Calculated properties

clean Ru(0001), reaction [C5H7O2]* + Ru(dmbd)(CO)3 → [C5H7O2]Ru(dmbd)(CO)2* + CO (Ru(dmbd)(CO)3 = tricarbonyl(2,3-dimethylbutadiene)ruthenium) at a full inhibitor layer of acetylacetone (enol) (bound by Hacac → C5H7O2* + ½ H2; 2.5 per nm²), less one molecule per cell,, 1.57 nm² cell; optB88-vdW//r2SCAN+rVV10 (remark: not checked against measurements; other bonds change too); overall energy change of reaction from isolated reactants to isolated products 0.51 eV
the reaction NCCN* → 2 CN* on Rh(111); rev-vdW-DF2 (remark: not checked against measurements); ΔrE for separately adsorbed species -0.64 eV
decomposition of surface-bound cyclo[CH(SiI3)CHCHCHCH] to surface cyclopentadienyl and surface SiI3 on Mo3Si(110) terminated by Si; rev-vdW-DF2 (remark: not checked against measurements); ΔrE for separately adsorbed species -0.62 eV
the reaction CH3CH2CH2* → CH3CHCH2* + H* on Si-terminated CoSi2(111); optB88-vdW//rev-vdW-DF2 (remark: not checked against measurements); ΔrE for separately adsorbed species 0.69 eV
surface dissociation of adsorbed I2 to 2 adsorbed I atoms on the silicon-terminated (10-12) facet of NbSi2; rev-vdW-DF2 (remark: not checked against measurements); ΔrE for separately adsorbed species -2.66 eV
clean W(110), reaction MoO2Cl2 → MoOCl2* + O* at a full inhibitor layer of butylphosphonic acid (bound by BuPO3H2 → PC4H10O3* + ½ H2; 5.4 per nm²), 1.48 nm² cell; rev-vdW-DF2//r2SCAN+rVV10 (remark: not checked against measurements; other bonds change too; the inhibitors move aside, over an unknown barrier); reaction energy before product desorption, relative to the separated reactants -0.66 eV
the reaction Ta(N(CH3)2)3* → Ta(N(CH3)2)2* + N(CH3)2* on N-terminated ε-TaN(10-11); optB88-vdW//rev-vdW-DF2 (remark: this method puts whole depositions too far uphill); ΔrE for separately adsorbed species -0.43 eV
otherwise clean Si(111)2×2 with adatoms, reaction Cl* + H* → HCl(g) (recombinative desorption) at an adatom and the nearest rest atom (Ge-Cl and Ge-H), 1.54 nm² cell; HSE06-D3(BJ)//r2SCAN+rVV10 (remark: not checked against measurements); reaction energy with products at infinite separation 1.71 eV
silicon (100)-(2×1) with a single bromine on each dimer atom, etch step (*Si)SiBr3 + *Si-Br → *Si-*Si + SiBr4(g), where the two that stay were already bonded before the step (SiBr4 leaving, with a neighbour's Br; once the site has reacted with 2 HBr), 1.18 nm² cell; HSE06-D3(BJ)//r2SCAN+rVV10 with a ωB97M-V cluster correction (remark: not checked against measurements; includes the strain of a crowded layer); ΔE_rxn (to adsorbed products) 0.21 eV
decomposition of adsorbed CH3C to adsorbed CH3 and adsorbed atomic carbon on Co/Si-terminated CoSi(100); rev-vdW-DF2 (remark: not checked against measurements; the surface itself rearranges); ΔrE for separately adsorbed species 0.92 eV
the reaction SiHCl* → SiCl* + H* on Ni/Si-terminated NiSi(010) (axes b < a < c); r2SCAN+rVV10//rev-vdW-DF2 (remark: not checked against measurements); ΔrE for separately adsorbed species -0.26 eV
PF2(a) → PF(a) + F(a) on the Mo(110) facet; optB88-vdW//rev-vdW-DF2 (remark: not checked against measurements); ΔrE for separately adsorbed species -1.30 eV